When InNb$_2$O$_8$Sc in P2, no. 3 (1/1 SL) is calculated with SevenNet-0 (machine-learned potential), the formation energy from the elements is -2.57 eV atom⁻¹.

When ZrTiSSe3 in Cm is calculated with r2SCAN (remark: doubtful: it includes the strain energy of another functional's geometry), the formation energy from the elements is -1.47 eV atom⁻¹.

We ran PBEsol on CaAu3Ga in I4mm and found that its formation energy from the elements is -0.51 eV atom⁻¹.

When CaCdP in C2/m is calculated with BLYP+D3(BJ), the formation energy from the elements is -0.88 eV atom⁻¹.

We ran r2SCAN on Co$_2$IrPtZr$_8$ in P42$_1$2, no. 90 (2/2 SL) and found that its formation energy from the elements is -0.48 eV atom⁻¹.

When AgAuPdSe in Amm2, no. 38 (1/1 SL) is calculated with HSE06 (remark: doubtful: it includes the strain energy of another functional's geometry), the formation energy from the elements is -0.14 eV atom⁻¹.

We ran HSE06 on Al$_2$BiGaO$_6$ in R3, no. 146 (2/2 SL) and found that its formation energy from the elements is -2.25 eV atom⁻¹.

When antiperovskite InNTi$_3$ is calculated with PET-OMat-S (machine-learned potential), the formation energy from the elements is -0.89 eV atom⁻¹.

When Mg2ZrTiO6 in R3 (2 + 2 superlattice) is calculated with PBEsol, the formation energy from the elements is -3.12 eV atom⁻¹.

We ran r2SCAN on BaCuLaS$_3$ in P2$_1$/m, no. 11 and found that its formation energy from the elements is -1.97 eV atom⁻¹.

When Co$_2$IrMo in Ama2, no. 40 is calculated with PBEsol, the formation energy from the elements is -0.17 eV atom⁻¹.

When Al$_2$LaO$_6$Y in P4/mmm, no. 123 (1/1 SL) is calculated with rSCAN, the formation energy from the elements is -3.65 eV atom⁻¹.